Calculations on CsK2IrO2 in Pnnm with r2SCAN+rVV10 yield an E_f of -1.06 eV per atom. Calculations on Ce3IrI3 in I4132 with r2SCAN+rVV10 yield an E_f of -1.31 eV per atom. With r2SCAN+U+rVV10, we obtain for FrTiCl3 in C2/m an E_f of -2.09 eV per atom. Calculations on Na3NdAc2Te6 in C2/m with r2SCAN+rVV10 yield an E_f of -1.62 eV per atom. With r2SCAN+rVV10, we obtain for K2GaAlSe4 in I-4 an E_f of -1.19 eV per atom. With DFT (r2SCAN), we obtain for Hf6N in P-31m an E_f of -0.60 eV per atom. With r2SCAN+rVV10, we obtain for C16H18CuO10 in P-1 an E_f of -0.52 eV per atom. With DFT (r2SCAN), we obtain for CaFe4P12 in Im-3 an E_f of -0.47 eV per atom.